Computed values

formula	system	functional	remark	isotropic hyperfine parameter a for ²⁷Al [MHz]	²⁷Al anisotropic hyperfine constant b (A∥ = a + 2b) [MHz]
AlN	pair made of a sulfur substitutional on nitrogen and a zinc substitutional on aluminum, charge +1, spin 1/2, about Cs symmetry, nucleus: Al with 4 N at 1.89 Å, 2.87 Å from the atom with the most spin	PBEsol on HSE06 geometries	the isotropic part lacks core polarization	3.45	0.32